| compound | symmetry | functional | result |
|---|---|---|---|
| Ge2SSeTe2 | P3m1, #156 | r²SCAN+D3(BJ) | lowest ω_opt(Γ) (< 0 if imaginary) 14.05 1/cm |
| ZrPtGe | P-62m, #189 | PBEsol | lowest ω_opt(Γ) (< 0 if imaginary) 42.18 1/cm |
| In2Ga2Al3P7 | R3m, #160 | r2SCAN | lowest ω_opt(Γ) (< 0 if imaginary) 41.18 1/cm; directionally averaged lattice thermal conductivity κ_L at 300 K 33.06 W/m-K; κ_L (⊥ c, 300 K) 41.26 W/m-K; isotopically pure lattice thermal conductivity κ_pure at 300 K, averaged over x, y and z 33.71 W/m-K |
| Ta2Co | I4/mcm, #140 | MACE-MPA-0 (machine-learned potential) | lowest ω_opt(Γ) (< 0 if imaginary) 90.36 1/cm |
| ScPt2Zn3 | P6/mmm, #191 | r2SCAN | lowest ω_opt(Γ) (< 0 if imaginary) 45.21 1/cm |
| Cd5SSe2Te2 | R3m, #160 | r2SCAN | lowest ω_opt(Γ) (< 0 if imaginary) 14.79 1/cm |
| Ga3Bi3Te4Se2 | P-1, #2 | PET-OMAD-S (machine-learned potential) | lowest ω_opt(Γ) (< 0 if imaginary) 33.85 1/cm |
| NiAu | P4/nmm, #129 | r2SCAN | lowest ω_opt(Γ) (< 0 if imaginary) 67.53 1/cm |